1. SnZn₄GeO₈ in C2/m, neutral antisite Sn on the Zn sublattice (6-fold site), supercell of 28 atoms: TPSSh computed HOMO-LUMO energy gap ΔEHL 0.969 eV
2. Ga₃In₂P₂Sb₃ in Cm, Sn incorporated on the In sublattice (next to 2 P and 2 Sb), 1/6 substitution: MS0 computed HOMO-LUMO energy gap ΔEHL 0.000 eV
3. wurtzite ZnS in P63mc, Re substituting for Zn, 1 in 24: revM06 computed HOMO-LUMO energy gap ΔEHL 2.719 eV, net spin magnetic moment per cell 1 Bohr magnetons, highest spin moment of any atom 0.719 Bohr magnetons
4. chalcopyrite SnZnAs₂ in I-42d, Mg incorporated on the Zn sublattice, 1/8 substitution: DFT-PBEsol computed HOMO-LUMO energy gap ΔEHL 0.030 eV
5. zinc-blende HgSe in F-43m, Fe incorporated on the Hg sublattice, 1/27 substitution: r2SCAN+rVV10 (remark: doubtful: the moment doesn't fit the electron count, so bands are partly filled on this k-mesh) computed HOMO-LUMO energy gap ΔEHL 0.000 eV
6. TiZr₃Se₈ in R-3m, vanadium incorporated on the Zr sublattice, 1/6 substitution: optPBE-vdW (remark: doubtful: the moment doesn't fit the electron count, so bands are partly filled on this k-mesh) computed HOMO-LUMO energy gap ΔEHL 0.000 eV
7. Al6P2As3Sb in P3m1, Se substituting for As (site 3 of 3), 1 in 12: hybrid DFT (HSE06) computed HOMO-LUMO energy gap ΔEHL 0.000 eV
8. Ga₇P₂As₂Sb₃ in Cm, neutral Ga-site vacancy (site 6 of 7), supercell of 42 atoms: DFT (LDA) computed HOMO-LUMO energy gap ΔEHL 0.000 eV
9. In₆N₂P₃As in Cm: hybrid DFT (HSE06) computed HOMO-LUMO energy gap ΔEHL 0.033 eV
10. pyrite-type PdN₂ in Pa-3, F incorporated on the N sublattice, 1/32 substitution: HSEsol computed HOMO-LUMO energy gap ΔEHL 0.000 eV, net spin magnetic moment per cell 2 Bohr magnetons, highest spin moment of any atom 0.760 Bohr magnetons
11. GaHg₂CuTe₄ in I-4, Mg incorporated on the Cu sublattice, 1/5 substitution: DFT (LDA) computed HOMO-LUMO energy gap ΔEHL 0.000 eV
12. AlGa₃SiO₈ in Cm, P incorporated on the O sublattice (site 6 of 8), 1/16 substitution: DFT-PBEsol computed HOMO-LUMO energy gap ΔEHL 0.000 eV
13. TlAt in Fm-3m, neutral At-site vacancy, supercell of 32 atoms: hybrid DFT (HSE06) computed HOMO-LUMO energy gap ΔEHL 0.000 eV
14. Sb₄Se₃ in R-3m, neutral H in an interstitial position, supercell of 28 atoms: HSE06+D3(BJ) computed HOMO-LUMO energy gap ΔEHL 0.000 eV
15. MgVO3 in Cmcm, Bi substituting for V, 1 in 8: DD-PBE0 computed HOMO-LUMO energy gap ΔEHL 3.738 eV, net spin magnetic moment per cell 6 Bohr magnetons, highest spin moment of any atom 0.807 Bohr magnetons
16. ReO3-type WO₃, Cu incorporated on the W sublattice, 25% Cu substitution: hybrid DFT (HSE06) (remark: doubtful: a missing or small moment may come from starting with too little spin, or none) computed HOMO-LUMO energy gap ΔEHL 0.000 eV
17. Co₂TeO₃Cl₂, N incorporated on the O sublattice (site 2 of 2) in a sheet, 1/12 substitution: DFT-PBEsol computed HOMO-LUMO energy gap ΔEHL 0.124 eV
18. 1T-TiS₂: r2SCAN+rVV10 computed HOMO-LUMO energy gap ΔEHL 0.129 eV
19. AlGaInSb₃ in P3m1: DFT (LDA) computed HOMO-LUMO energy gap ΔEHL 0.000 eV
20. ZnCd₃Se₄ in Pm, Au incorporated on the Cd sublattice (site 1 of 3), 1/12 substitution: vdW-DF3-opt1 computed HOMO-LUMO energy gap ΔEHL 0.000 eV
21. B₄N₃P in Amm2, neutral P-site vacancy, supercell of 64 atoms: DFT (LDA) (remark: doubtful: the moment doesn't fit the electron count, so bands are partly filled on this k-mesh) computed HOMO-LUMO energy gap ΔEHL 0.000 eV
22. CuSbS in Pnma, Nb substituting for Sb, 1 in 8: ωB97X (remark: doubtful: the moment doesn't fit the electron count, so bands are partly filled on this k-mesh) computed HOMO-LUMO energy gap ΔEHL 0.000 eV, net spin magnetic moment per cell 1.5 Bohr magnetons, highest spin moment of any atom 1.380 Bohr magnetons
23. Sn₄Pb₂S₃Se₃ in P3m1, neutral S-site vacancy (site 2 of 3), supercell of 36 atoms: HSEsol computed HOMO-LUMO energy gap ΔEHL 0.000 eV
24. ε-InSe, Ni incorporated on the In sublattice (site 2 of 2), 1/16 substitution: HSE06+D3(BJ) computed HOMO-LUMO energy gap ΔEHL 0.000 eV, net spin magnetic moment per cell 1 Bohr magnetons, highest spin moment of any atom 1.050 Bohr magnetons